orthorhombic IrCo6Ni5 [Immm, No. 71], (001) facet, 10.4 Å film | DFT-LDA | electronic density of states near the Fermi level (within about 0.2 eV) 1.574 states/eV per atom | spin polarization near the Fermi level -55.64 % | max. atomic spin moment ms 1.872 μB